[r2SCAN+rVV10] HBr/In2O3(111) (bixbyite phase, coverage 10.1 nm⁻², clean starting surface), 1.78 nm² cell (remark: a rebuilt layer, which a real surface needn't reach; from a provisional projection): initial-state average ICOHP of the back bonds to In left unbroken, for surface O that gains 1 added H neighbours = -3.97 eV, mean ICOHP of the intact O–In back bonds after modification, for surface O bonded to 1 added H = -3.20 eV
[r2SCAN+rVV10] initially bare InP(110), after adsorbing 0.7 HBr per nm², 1.47 nm² cell (remark: from a provisional projection): initial-state average ICOHP of the back bonds to In left unbroken, for surface P that gains 1 added H neighbours = -4.80 eV, mean ICOHP of the intact P–In back bonds after modification, for surface P bonded to 1 added H = -4.24 eV